Crystal, Functional, Remark, Solute-vacancy binding energy [eV], Exchange barrier [eV]
"Tl-doped Ag (dilute limit, −1.3 GPa, 395 °C)", DFT (PBEsol), positive pressure is hydrostatic tension, 0.174, 0.371